DFT results

According to r2SCAN ΔSCF on r2SCAN+rVV10 geometries, a surface Hf atom (bonded to 6 O, and to O of the adsorbate; 1.5 Å below the adsorbate-free surface's top heavy atom) beside intact adsorbed Hf(MeCp)2Me(OMe) on hydroxylated monoclinic HfO2(-111) surface (2.3 terminal OH/nm², 2.3 bridging OH/nm²) (coverage = 0.76/nm2) (remark: its lab check passed, but had no case like this; less sure for a transition metal in a compound) has a Hf 4f7/2 binding energy shift relative to the substrate peak of 0.09 eV, an initial-state part of BE(Hf 4f7/2) − BE(substrate Hf 4f7/2) of 0.05 eV and a final-state (screening) contribution to the Hf 4f7/2 binding energy shift from the substrate line of 0.04 eV.
According to r2SCAN ΔSCF on r2SCAN+rVV10 geometries, a Hf atom (in C2H8AlHfO3; bonded to 3 O, and to 2 O of the surface) of the adsorbed product of the step Hf-O-H* + AlMe3 → Hf-O-AlMe2* + CH4 (earlier: HfCl4 binds at O-H and loses Cl as HCl, then H2O replaces the grafted group's Cl with OH, releasing HCl (three times)) on α-cristobalite SiO2(101) with 4.9 single silanols per nm² (coverage 0.61 per nm²) (remark: not checked against measurements; the product may have lower forms; less sure for a transition metal in a compound) has a Hf 4f7/2 chemical shift referenced to the hafnium atom bonded to 4 Cl in the free HfCl4 molecule of -1.34 eV, an initial-state component of the Hf 4f7/2 binding energy shift with respect to Hf coordinated by 4 Cl atoms in gaseous HfCl4 of -1.05 eV and an electronic relaxation part of the hafnium 4f7/2 XPS shift, referenced to Hf attached to 4 Cl in HfCl4 vapour of -0.29 eV.